DFT results

HSE06 with spin–orbit coupling predicts that the AlₓGa₁₋ₓP (x = 0.6875)/GaAs heterojunction, pseudomorphic on AlAs₀.₄₃₇₅P₀.₅₆₂₅(001) has a CBO (GaAs relative to Al₀.₆₈₇₅Ga₀.₃₁₂₅P) of 0.288 eV, a VBO (Al₀.₆₈₇₅Ga₀.₃₁₂₅P relative to GaAs) of -0.929 eV, a theoretical bandgap of Al₀.₆₈₇₅Ga₀.₃₁₂₅P of 2.041 eV and a theoretical bandgap of GaAs of 1.400 eV.